With DFT-PBEsol, we obtain for SnScLaSrO<sub>6</sub> (R3, No. 146) (remark: doubtful: the cell and its end members may not have kept one structure) an energy of mixing ΔE<sub>mix</sub> (reference states: SrLa<sub>2</sub>SnO<sub>6</sub> and SrSc<sub>2</sub>SnO<sub>6</sub>, both in space group R3) of -82.72 meV/atom.
With DFT (LDA), we obtain for a (100)-oriented surface of GaCoGe (P4/nmm, No. 129) (11.8 Å film) a total magnetic moment per atom of 0.00 μB per atom.
With r2SCAN+rVV10, we obtain for neutral Sb<sub>Ga</sub> (site 1 of 3) in Ga<sub>3</sub>In<sub>4</sub>Sb<sub>7</sub> (Cm, No. 8) (42-atom cell, from the pure elements) (remark: doubtful: it includes the strain energy of another functional's geometry) a formation energy of 1.37 eV.
With rev-vdW-DF2, we obtain for Hf<sub>Fe</sub> in AlFeRu<sub>2</sub> (R-3m, No. 166) (1 in 8) (remark: doubtful: it includes the strain energy of another functional's geometry) a substitution energy of -1.90 eV.
Calculations on AgPd<sub>4</sub> (Immm, No. 71) with HISS yield a calculated band-gap energy of 0.00 eV.
Calculations on Li<sub>3</sub>Si (Immm, No. 71) with DFT-PBEsol yield a mean atomic volume of 14.5 Å3/atom.
With HISS, we obtain for a (110)-oriented surface of CoLaSrH<sub>6</sub> (F-43m, No. 216) (5.1 Å film) (remark: doubtful) an ionisation energy of 3.18 eV.
Calculations on neutral V<sub>Al</sub> (5-fold site) in Al<sub>3</sub>Zn<sub>4</sub>La<sub>2</sub>Si (P-4m2, No. 115) (40-atom cell) with DFT-HSE06 yield a DOS within ~0.4 eV of E<sub>F</sub> of 0.254 states/eV per atom.
With DFT-r2SCAN, we obtain for neutral V<sub>C</sub> (next to 6 Ta) in Ta<sub>3</sub>TiC<sub>2</sub>Sn<sub>2</sub> (P3m1, No. 156) (32-atom cell) an average displacement of first-nearest-neighbor atoms away from the defect site of -0.072 Å and a max. displacement of host atoms of 0.078 Å.
Calculations on a (11-20)-oriented surface of Ni<sub>3</sub>PdCo (R3m, No. 160) (7.6 Å film) with DFT-r2SCAN yield a work function Φ of 4.37 eV.
With DFT-PBEsol, we obtain for Pt<sub>3</sub>NiSi<sub>4</sub> (Pm, No. 6) a mean atomic volume of 14.1 Å3/atom.
With SevenNet-0 (machine-learned potential), we obtain for Cu<sub>9</sub>NiPt<sub>2</sub> (P-3m1, No. 164) a mean atomic volume of 12.4 Å3/atom.
Calculations on Hf<sub>Zr</sub> (12-fold site) in Ni<sub>4</sub>Zr<sub>3</sub>Si<sub>4</sub> (Immm, No. 71) (1 in 9) with rVV10 (remark: doubtful: it includes the strain energy of another functional's geometry) yield a substitution energy of 0.09 eV.
Calculations on MgCuAgGeO4 (I-4) with DFT (LDA) yield a calculated band-gap energy of 0.00 eV.
With DFT-HSE06, we obtain for a (001)-oriented surface of Ca<sub>2</sub>SiS<sub>4</sub> (Fddd, No. 70) (11.2 Å film) a mean nearest-neighbour (NN) spacing of 2.320 Å, an extent of the slab's atomic coordinates along the surface normal of 9.850 Å and a minimum nearest-neighbour distance of 2.120 Å.
With DFT-r2SCAN, we obtain for Co substituting for Ga (site 2 of 2) in β-Ga2Se3 (Cc) (1 in 12) a substitution energy of 1.69 eV.
Calculations on a (10-10)-oriented surface of Cu<sub>3</sub>La<sub>2</sub>Si (P6<sub>3</sub>/mmc, No. 194) (9.5 Å film) with DFT-r2SCAN yield a work function Φ of 2.40 eV.
With vdW-DF, we obtain for a (001)-oriented surface of TiLu<sub>2</sub>O<sub>5</sub> (Cmcm, No. 63) (5.1 Å film) an ionisation energy of 4.26 eV.
Calculations on InNi<sub>2</sub>Mg (P6<sub>3</sub>/mmc, No. 194) with DFT (LDA) yield a calculated band-gap energy of 0.00 eV.
With DFT-HSE06, we obtain for TlCs<sub>2</sub>Sb (P2<sub>1</sub>/m, No. 11) a calculated minimum vertical band gap of 0.877 eV.
Calculations on HfTaSnSe6 (P3m1) with r2SCAN+D3(BJ) yield a unit cell dimension a of 3.690 Å and a unit-cell parameter c of 18.66 Å.
Calculations on EuCd₂Sb₂ (0001) (P-3m1) (14.9 Å film) with PBEsol+SOC yield a total magnetic moment per atom of 1.39 μB per atom.
With DFT-r2SCAN, we obtain for Hg substituting for Zn in Cu4Zn4Al (I4/mmm) (1 in 12) a DOS within ~0.4 eV of E<sub>F</sub> of 0.235 states/eV per atom.
With r2SCAN+SOC, we obtain for the (11-20) surface of MgBeZn2Te4 (P3m1) (6.4 Å film) (remark: doubtful: it includes the strain energy of another functional's geometry) a surface energy γ of 0.29 J m-2.